LiFeP (space group #129), As<sub>P</sub> center, 1-in-8 replacement
functional: PBE
density of states within about 0.4 eV of the Fermi level: 0.531 states/eV per atom

TiCrN2 (space group P4/mmm), Fe substituting for Cr, 1 in 8
functional: PBEsol
density of states within about 0.4 eV of the Fermi level: 0.465 states/eV per atom
spin polarisation near the Fermi level: 12.69 %
net spin moment of the cell: 19.78 μB
largest spin moment on one atom: 2.722 μB